crystal & space group & system & theory & remark & surface energy γ [J/m2] \\
\hline
Zr₄AuGa (101) surface & P4/mcc & 4.2 Å thick layer & r²SCAN+SOC & doubtful: it includes the strain energy of another functional's geometry & 1.71 \\
Mn₅Ni (101̄0) surface & P6̄2m & 3.7 Å thick layer & MACE-MPA-0 (machine-learned potential) & doubtful & 2.20 \\